Calculated properties

Formula	Space group	Theory	Remark	Energy relative to the composition-weighted average of Cu3Sn and Cu3Al in their P63/mmc forms [meV atom⁻¹]
AlCu12Sn3	P-6m2	r2SCAN meta-GGA	doubtful	16.88